Crystal, Symmetry, System, Method, Surface energy [J/m²]
Ni3PdP2 (0001), "P-62m, hexagonal", spin-restricted, r²SCAN, 1.17